DFT results

Within GGA-PBE, the (010) face of monoclinic Sn2CdSeTe2 (space group P21/m, no. 11) (film 8.8 angstroms in thickness) is found to have a conduction band minimum below the vacuum level of 4.08 eV. Within GGA-PBEsol, the (11-20) face of hexagonal K2CdZnBi2 (space group P-6m2, no. 187) (film 7.2 angstroms in thickness) is found to have a conduction band minimum below the vacuum level of 3.55 eV. The (110) face of antifluorite Li2Se (space group Fm-3m, no. 225) (film 4.3 angstroms in thickness) was studied in MS2, where its conduction band minimum below the vacuum level equals 1.72 eV. The (010) face of orthorhombic Ta2O5 (space group Pmmn, no. 59) (film 6.5 angstroms in thickness) was studied in HSE06@PBE, where its conduction band minimum below the vacuum level equals 3.04 eV. As measured, Ta2O5 (phase not stated) has an electron affinity of 3.3 eV. Within r2SCAN+rVV10, a sheet of ScSbSe2Te (space group R3m) (2 layers) (remark: doubtful) is found to have a conduction band minimum below the vacuum level of 5.80 eV. Within r²SCAN, the (10-10) surface of MgTe (space group P6422) (6.5 Å film) is found to have a conduction band minimum below the vacuum level of 3.18 eV. An isolated sheet of rhombohedral InSbSeTe2 (space group R3m, no. 160) (1-layer slab) was studied in GGA-PBEsol (remark: doubtful), where its conduction band minimum below the vacuum level equals 4.39 eV. The (100) face of monoclinic HfSnS4 (space group P21, no. 4) (film 6.2 angstroms in thickness) was studied in GGA-PBEsol, where its conduction band minimum below the vacuum level equals 5.13 eV. Within r²SCAN, an isolated sheet of ordered InSe0.5S0.5 is found to have a conduction band minimum below the vacuum level of 4.19 eV. The (11-20) face of rhombohedral InGaPSb (space group R3m, no. 160) (film 6.4 angstroms in thickness) was studied in GGA-PBE, where its conduction band minimum below the vacuum level equals 4.65 eV. An isolated sheet of rhombohedral ordered GaSe0.5S0.5 (space group R3m, no. 160) (1-layer slab) was studied in LDA (remark: doubtful), where its conduction band minimum below the vacuum level equals 4.09 eV. The (010) face of monoclinic ordered Hf0.5Zr0.5O2 (space group P21/m, no. 11) (film 7.1 angstroms in thickness) was studied in PBE0@PBE, where its conduction band minimum below the vacuum level equals 1.27 eV.